Simulation summary

| Formula | Symmetry | System | Method | Result |
|---|---|---|---|---|
| monoclinic ordered NiGe0.25Si0.75 | Pm | [001]–[100] shear strain: +1.12% | PBE | mean distance to the nearest neighbour 2.304 Å; shortest distance from Si to its first shell of neighbours 2.282 Å; longest distance from Si to its first shell of neighbours 2.757 Å |
| Ru3IrO8 | P2/m | +1.5% shear strain between [100] and [001] | PBE | mean distance to the nearest neighbour 1.957 Å; shortest distance from Ir to its first shell of neighbours 1.986 Å; longest distance from Ir to its first shell of neighbours 2.000 Å |
| trigonal ordered In0.5Al0.5P | P3m1 | constrained to the InGaP2 lattice | PBE | mean distance to the nearest neighbour 2.450 Å; mean distance from the Al site to its 4 nearest neighbours 2.435 Å |
| β-lithium gallate | - | ε_biax = +1% in the (010) plane, all other strains zero | PBE | mean distance to the nearest neighbour 1.909 Å; shortest distance from Li to its first shell of neighbours 2.000 Å; longest distance from Li to its first shell of neighbours 2.033 Å |